Calculated properties

Ba2TlVO6 in #87, using the Ba2TlNbO6 cell parameters
functional: HSE06
remark: doubtful
calculated smallest direct gap: 2.110 eV

AuZnIn in F-43m
functional: PBEsol
elastic constant C44: 16.94 GPa
Drude plasma energy (mean over directions): 8.480 eV
resistivity times mean free path, ρλ (mean over directions): 9.003 10⁻¹⁶ Ω m²
Poisson's ratio (Hill average): 0.425
longitudinal speed of sound in a polycrystal: 3.222 km/s
transverse speed of sound in a polycrystal: 1.163 km/s

HfAuAl in #216
functional: WC
hole mass (harmonic mean over directions): 1.032 m_e

BaCo2F6 in #162, uniaxially strained by +2.4% along [11-20]
functional: LDA+U
net moment: 0.67 μB/atom

KVBr4Cl2 in I-4m2
functional: LDA
volume: 27.2 Å³/atom

Al6P5Sb in #156
functional: MS-B86bl
mean electron mass: 0.36 m_e

α-Ta2C in #164
functional: rSCAN
density of states within about 0.2 eV of the Fermi level: 0.234 states/eV per atom

CuCd2GaTe4 in #121
functional: PET-OMat-S (machine-learned potential)
mean lattice thermal conductivity at 300 K: 3.797 W/(m K)
lattice thermal conductivity across the c axis at 300 K: 3.843 W/(m K)
lattice thermal conductivity along the c axis at 300 K: 3.704 W/(m K)
mean lattice thermal conductivity at 300 K with a single isotope of each element: 3.845 W/(m K)

LaBiO2Br2 in #99
functional: PET-OMAD-S (machine-learned potential)
remark: doubtful: it relaxed to a cell whose proportions differ from the given one's by over 8%
volume: 22.5 Å³/atom

ordered Sr0.5Ca0.5I2 in #10, -2% biaxial strain parallel to (100)
functional: TASK
calculated band gap: 5.33 eV

NbMoB2 in #26
functional: PET-OMat-S (machine-learned potential)
remark: without LO-TO splitting
top optical phonon: 651 cm-1

Ti3C2Ta in #194
functional: HSE06
volume: 12.9 Å³/atom